[PBE0-D3(BJ)//ωB97X-D3(BJ)] gas-phase dissociative electron attachment e⁻ + La(NH2)(NMe2)2 → La(NH2)(NMe2)⁻ + NMe2 (remark: not checked against measurements): thermochemical threshold energy at 0 K = 2.80 eV
[LAK on r2SCAN geometries] a-In–Ga–Zn–O with cation ratio In:Ga:Zn = 10:1:1, O atom (neighbours Zn at 1.92 Å (which has 5 O), In at 2.08 Å (5 O), In at 2.33 Å (6 O), In at 2.34 Å (3 O); 3.54 Å from the defect) at an O vacancy with one H 2.1 Å away (charge -1; as H on metal; the missing O was bonded to 3 In and 1 Zn; the metals nearest to the vacant site are In at 1.6 Å, In at 1.8 Å, Zn at 2.4 Å, In at 2.8 Å and In at 3.5 Å) (remark: such values missed their lab check; a learned potential made the glass; it may ionize in a larger cell; metals trap two of the electrons, and in HSE06 such forms are almost never as stable as charge +1): quadrupole coupling C_Q of ¹⁷O = 1.87 MHz, field-gradient asymmetry η = 0.35
[r2SCAN] ruthenium (Ru) (P6₃/mmc, no. 194), substitutional Al-P pair (both on Ru sites), periodic simulation cell of 96 sites (remark: this method missed its lab check on indium's pairs in Cu and Ag; the interaction reaches far, so further shells and periodic images may matter): binding energy (of the most stable configuration found, positive if they attract) = 0.136 eV
[RPBE] fcc Rh symmetric tilt Σ5 (210)/[001] GB with In solute, A = 0.81 nm² per solute (remark: only its sign in r2SCAN was checked against measurements): Rice-Wang change in the work of separation per solute atom (negative if embrittling) (solute at its most stable site on either fracture surface) = -0.85 eV
[PBEsol on r2SCAN+rVV10 geometries] polar Pca2_1 Hf₀.₅Zr₀.₅O₂(001) slab between the (110) faces of two platinum electrodes shorted together, ferroelectric: ordered alloy, 8 cation layers, single domain, electrodes: FCC Pt strained to the ferroelectric, interfaces: abrupt, polarization reference: cubic fluorite (remark: not checked against measurements; the electrode is strained by up to 5.7%; an electrode reconstructed): out-of-plane electric field in the film (negative if it opposes the polarization) = 4.6 MV/cm
[HSE06//r2SCAN+rVV10] initially clean hexagonal La₂O₃(0001) slab in which 7.5 O nm⁻² have each been replaced by 2 Cl, cell area 1.20 nm² (remark: a rebuilt layer, which a real surface needn't reach): highest occupied level of the slab's upper half (relative to vacuum) = -8.34 eV, lowest unoccupied level of the slab's upper half (relative to vacuum) = -3.51 eV
[HSE06] HZO (HfZrO₄) (Cmmm, no. 65), Hf-site Rh, chemical potentials referenced to the elemental phases (remark: an unsure finite-size correction; a hybrid suits this metal reservoir poorly; not checked against measurements): formation energy with Fermi level at valence band top (charge -5) = 29.23 eV
[r2SCAN+rVV10] hydroxylated monoclinic HfO2(-111), with 2.3 terminal OH and 2.3 bridging OH per nm², band of the bend of OH bonded to Hf (one mode per cell) at the reacting site before the step O-H* + TaCl5 → O-TaCl4* + HCl, 1.3 nm² cell: share of the named motion in the band = 79 %
[r2SCAN] Ta₄N₃ (I4/mmm, no. 139), Naᵢ migration, vacancy-ordered rock-salt structure: Bader charge of Na (in the lowest state) = 0.66 e, magnetic moment of Na (in the lowest state) = 0 μB, relaxation volume (in the lowest state) = 14.0 Å³, shortest Na-Ta distance (in the lowest state) = 2.25 Å, shortest Na-N distance (in the lowest state) = 2.27 Å
[r2SCAN] indium phosphide (InP) (F-43m, no. 216), In vacancy at the P-core 30° Shockley partial, Burgers vector 1/6⟨112⟩, line along ⟨110⟩, glide plane (111), core structure: glide set, with its core atoms paired along the line, one defect per 16.7 Å of line (remark: not checked against measurements; a neighbour fills the vacancy at the core or in the bulk): transition level above the bulk valence band (+3/+1, in the bulk) = 0.07 eV, transition level above the bulk valence band (+1/-3, in the bulk) = 0.80 eV
[ωB97M-V//ωB97X-D3(BJ)] pre-reactive complex for gas-phase ligand exchange between TaH₃Cl₂ and BH₃ to form TaH₄Cl and BH₂Cl, total electron spin 0 (remark: not checked against measurements): enthalpy at 298 K relative to the separated reactants = -190.4 kJ/mol
[r2SCAN+rVV10] antipolar Pbca ZrO₂ (001) slab in vacuum (6 cation layers), bare surfaces, (hkl) referred to 10.1 × 5.3 × 5.1 Å, 1 Ge-for-Zr substitution per 53 Å² cell, dopants in the outermost cation layer (remark: not checked against measurements): solution energy (taking up rutile GeO2 and giving off monoclinic ZrO2) = 0.021 eV per Ge, change on doping in the vacuum-level step (face near the dopants minus far face) = 0.29 eV